First-principles data

glassy In2O3, O atom (neighbours In at 2.11 Å (which has 6 O), In at 2.13 Å (6 O), In at 2.20 Å (5 O), In at 2.35 Å (6 O); 2.3 Å from the defect) at an O vacancy (charge +2; the missing O was bonded to 4 In; nearest metals In at 2.1 Å, In at 2.3 Å, In at 2.6 Å, In at 2.7 Å and In at 3.3 Å)
functional: r2SCAN with a full core hole
remark: such values missed their lab check; a learned potential made the glass
O K-edge absorption onset shift relative to the same atom without the defect: 0.02 eV
O K-edge XANES centroid shift (same atom, with defect minus without): 0.19 eV